Task: estimate the r²SCAN+rVV10 result for the reaction O-SiH2(NEt2)* + NH2 → O-SiH2(NEtCHMe)* + NH3 (hydrogen abstraction by a radical; following O-H* + SiH2(NEt2)2 → O-SiH2(NEt2)* + HNEt2; the grafted Si is bonded to one O of the surface) on OH-terminated α-cristobalite SiO$_2$(101) with 4.9 OH nm⁻² as single silanols (1.63 nm² cell) (remark: not checked against measurements).
Answer: adsorption energy prior to reaction (negative values indicate binding) -0.40 eV